{"formula": "alpha-Al2O3", "sg": "R-3c", "case": "pair made of a vacant O site and a H interstitial defect (Va(O)–H(i)), q = -3", "xc": "r²SCAN", "remark": "such values missed their lab check, which had only other elements", "initial-state ΔE_B(Al 2p) w.r.t. perfect crystal (one atom at r = 3.1 Å from defect center, higher-valued of 2 site types at this r) [eV]": -0.99}
{"formula": "wurtzite AlN", "sg": "P6_3mc", "case": "vacant Al site (VAl), q = -3", "xc": "r²SCAN", "remark": "such values missed their lab check, which had only other elements", "Al 2p core-electron binding energy shift ΔCEBE referenced to defect-free bulk (initial-state model, mean of 3 atoms at a distance of 3.0 Å from the defect centre) [eV]": -1.70, "Al 2p BE(defective) − BE(pristine), initial state only, 6-atom mean for the lower-valued of 2 kinds of site at 3.1 Å from the defect centre [eV]": -1.75, "average initial-state Al 2p core-level shift (CLS, binding-energy scale) from pristine bulk for 3 atoms in the shell 3.1 Å from the defect center, higher in value of the shell's 2 environments [eV]": -1.54}
{"formula": "zinc-blende AlAs", "sg": "F-43m", "case": "vacancy of Al, charge -3", "xc": "r²SCAN", "remark": "such values missed their lab check, which had only other elements", "Al 2p core-electron binding energy shift ΔCEBE referenced to defect-free bulk (initial-state model, mean of 12 atoms at a distance of 3.9 Å from the defect centre) [eV]": -1.05}